Calculations on the gas-phase ion-pair formation e⁻ + BH2(NHtBu) → BH(NHtBu)⁺ + H⁻ + e⁻ with B2GP-PLYP-D3(BJ)//ωB97X-D3(BJ) (remark: not checked against measurements) yield a 0 K thermochemical limit for the reaction of 10.07 eV. Calculations on the gas-phase dissociative ionization e⁻ + Zr(NCO)(OMe)3 → Zr(OMe)3⁺ + NCO + 2 e⁻ with ωB97M-V//ωB97X-D3(BJ) (remark: not checked against measurements) yield a 0 K thermochemical limit for the reaction of 11.10 eV. Calculations on the gas-phase dissociative ionization e⁻ + BH3(SMe2) → BH2(SMe2)⁺ + H + 2 e⁻ with PBE0-D3(BJ)//ωB97X-D3(BJ) (remark: not checked against measurements) yield a 0 K thermochemical limit for the reaction of 9.82 eV. Calculations on the gas-phase dissociative electron attachment e⁻ + SiF3(Me-amd) → SiF2(Me-amd)⁻ (rearranged) + F (Me-amd: N,N'-dimethylacetamidinato) with ωB97M-V//ωB97X-D3(BJ) (remark: not checked against measurements) yield a 0 K thermochemical limit for the reaction of 5.18 eV. With r²SCAN-D4//ωB97X-D3(BJ), we obtain for the gas-phase EI fragmentation ZnCl(NiPr2) + e⁻ → [Zn(NiPr2)]⁺ + Cl + 2e⁻ (remark: not checked against measurements; a ground state's spin is unsure) a 0 K thermochemical limit for the reaction of 11.45 eV. With ωB97M-V//ωB97X-D3(BJ), we obtain for the gas-phase dissociative electron attachment e⁻ + GaMe2(OSiMe3) → GaMe(OSiMe3)⁻ + CH3 (remark: not checked against measurements) a 0 K thermochemical limit for the reaction of 1.57 eV. With CCSD(T)//ωB97X-D3(BJ), we obtain for the gas-phase dissociative ionization e⁻ + BCl2(OEt) → BCl(OEt)⁺ + Cl + 2 e⁻ (remark: not checked against measurements) a 0 K thermochemical limit for the reaction of 11.55 eV. Calculations on the gas-phase dissociative electron attachment e⁻ + nPrOH → CH3CH2CH2O⁻ + H (parent molecule: 1-propanol) with ωB97M-V//ωB97X-D3(BJ) (remark: not checked against measurements) yield a 0 K thermochemical limit for the reaction of 2.70 eV. Calculations on the reaction PdO(OH)(g) + e⁻ → PdO⁺(g) + OH⁻(g) + e⁻ with CCSD(T)//ωB97X-D3(BJ) (remark: not checked against measurements) yield a 0 K thermochemical limit for the reaction of 9.88 eV. Calculations on the gas-phase ion-pair formation e⁻ + HfCp2(OH)2 → HfCp(OH)2⁺ + Cp⁻ + e⁻ with PBE0-D3(BJ)//ωB97X-D3(BJ) (remark: not checked against measurements) yield a 0 K thermochemical limit for the reaction of 7.71 eV. Calculations on the gas-phase dissociative electron attachment e⁻ + SiH2(OiPr) → SiH(OiPr)⁻ + H with PBE0-D3(BJ)//ωB97X-D3(BJ) (remark: not checked against measurements) yield a 0 K thermochemical limit for the reaction of 1.88 eV. Calculations on the gas-phase DEA channel TiF3(NH2) + e⁻ → TiF3⁻ + NH2 with PBE0-D3(BJ)//ωB97X-D3(BJ) (remark: not checked against measurements) yield a 0 K thermochemical limit for the reaction of 2.56 eV. With B2GP-PLYP-D3(BJ)//ωB97X-D3(BJ), we obtain for the gas-phase ion-pair formation e⁻ + InMe(acac) → In(acac)⁺ + CH3⁻ + e⁻ (acac: acetylacetonato) (remark: not checked against measurements) a 0 K thermochemical limit for the reaction of 8.52 eV. With CCSD(T)//ωB97X-D3(BJ), we obtain for the gas-phase dissociative ionization e⁻ + BMe2(PH3) → BMe(PH3)⁺ (rearranged) + CH3 + 2 e⁻ (remark: not checked against measurements; a structure keeps a stray imaginary mode) a 0 K thermochemical limit for the reaction of 9.65 eV. With ωB97M-V//ωB97X-D3(BJ), we obtain for dissociative electron attachment to gas-phase TiOF2 yielding F⁻ and TiOF (remark: not checked against measurements; unsure, as CCSD(T) disagrees) a 0 K thermochemical limit for the reaction of 2.86 eV. With r²SCAN-D4//ωB97X-D3(BJ), we obtain for the gas-phase dissociative electron attachment e⁻ + RuCl(CO)3 → Ru(CO)3 + Cl⁻ (remark: not checked against measurements) a 0 K thermochemical limit for the reaction of -0.08 eV.